First-principles data

HoAu3Al7 (R-3c) | r2SCAN | unscreened plasma energy of free electrons 3.62 eV | least unscreened plasma energy over polarisations 2.39 eV | lowest plasmon 15.65 eV | sunlight absorbed by an opaque piece 43 % | daylight through a 10 nm film 14 % | width of hyperbolic range 0.00 eV
Pd-Cu-Ga compound Pd5CuGa6 (Cmmm) | r2SCAN | unscreened plasma energy of free electrons 6.41 eV | least unscreened plasma energy over polarisations 5.78 eV | lowest plasmon 13.39 eV | plasmonic quality −ε1/ε2 at 633 nm 0.59 | sunlight absorbed by an opaque piece 30 % | daylight through a 10 nm film 32 %